Simulation summary

- VTe2 in P-3m1: PBEsol+DMFT largest long-lived d-shell local moment in the paramagnetic state 1.234 μB, instantaneous d-shell moment (maximum over sites) 2.208 μB
- NbTi3O8 in Pmm2: PBEsol+DMFT largest long-lived d-shell local moment in the paramagnetic state 0.142 μB, instantaneous d-shell moment (maximum over sites) 1.362 μB
- AgNi$_{2}$Cu$_{2}$ in Fmm2, No. 42: PBEsol+DMFT largest long-lived d-shell local moment in the paramagnetic state 0.340 μB, instantaneous d-shell moment (maximum over sites) 1.017 μB, m*/m$_{band}$ 2.161
- Ti$_{5}$Te$_{4}$ in I4/m, No. 87, substitutional manganese impurity at the titanium site (Mn$_{Ti}$) (12-fold site), doped with 6.67% manganese: PBEsol+DMFT largest long-lived d-shell local moment in the paramagnetic state 2.925 μB, instantaneous d-shell moment (maximum over sites) 3.212 μB
- L10 NiPt in P4/mmm, No. 123, substitutional molybdenum impurity at the platinum site (Mo$_{Pt}$), substitution level 1/16: PBEsol+DMFT largest long-lived d-shell local moment in the paramagnetic state 0.293 μB, instantaneous d-shell moment (maximum over sites) 1.808 μB
- MnAu$_{3}$ in I4/mmm, No. 139, (100) face, d$_{slab}$ = 6.0 Å: PBEsol+DMFT largest long-lived d-shell local moment in the paramagnetic state 4.047 μB, instantaneous d-shell moment (maximum over sites) 4.105 μB
- IrRhCoNi in R3m: PBEsol+DMFT largest long-lived d-shell local moment in the paramagnetic state 0.761 μB, instantaneous d-shell moment (maximum over sites) 1.632 μB, m*/m$_{band}$ 1.869
- RhF$_{3}$ (rhodium trifluoride) in Fd$\bar{3}$m, No. 227, neutral fluorine vacancy (V$_{F}$), 32-site supercell: PBEsol+DMFT largest long-lived d-shell local moment in the paramagnetic state 0.294 μB, instantaneous d-shell moment (maximum over sites) 1.006 μB
- FeCo$_{4}$, (0001)-oriented film, around 8 Å thick, {111} surface in the parent cubic setting, substitutional Ni on the outermost Co sites: PBEsol+DMFT largest long-lived d-shell local moment in the paramagnetic state 2.028 μB, instantaneous d-shell moment (maximum over sites) 2.482 μB
- SrCuTeO$_{6}$ in P312, No. 149, neutral lithium in an interstitial position (Li$_{i}$), 27-site supercell: PBEsol+DMFT largest long-lived d-shell local moment in the paramagnetic state 0.641 μB, instantaneous d-shell moment (maximum over sites) 1.079 μB
- Ti$_{2}$IrAl$_{3}$ in P6$_{3}$/mmc, No. 194: PBEsol+DMFT largest long-lived d-shell local moment in the paramagnetic state 0.421 μB, instantaneous d-shell moment (maximum over sites) 1.666 μB
- RhNiCu4 in P4/mmm, (110) surface, 5.4 Å film: PBEsol+DMFT largest long-lived d-shell local moment in the paramagnetic state 0.662 μB, instantaneous d-shell moment (maximum over sites) 1.241 μB, m*/m$_{band}$ 2.445
- ScNi$_{2}$B$_{2}$C (scandium nickel borocarbide) in I4/mmm, No. 139: PBEsol+DMFT largest long-lived d-shell local moment in the paramagnetic state 0.050 μB, instantaneous d-shell moment (maximum over sites) 1.041 μB, m*/m$_{band}$ 1.145
- Pt2NiZn in I4/mmm, (100) surface, 7.8 Å film: PBEsol+DMFT largest long-lived d-shell local moment in the paramagnetic state 0.738 μB, instantaneous d-shell moment (maximum over sites) 1.057 μB, m*/m$_{band}$ 2.292
- Ni$_{6}$Co$_{8}$AlRu in I4/mmm, No. 139: PBEsol+DMFT largest long-lived d-shell local moment in the paramagnetic state 0.769 μB, instantaneous d-shell moment (maximum over sites) 1.593 μB, m*/m$_{band}$ 2.090
- Cu$_{3}$VSTe$_{3}$ in R3m, No. 160: PBEsol+DMFT largest long-lived d-shell local moment in the paramagnetic state 0.085 μB, instantaneous d-shell moment (maximum over sites) 1.824 μB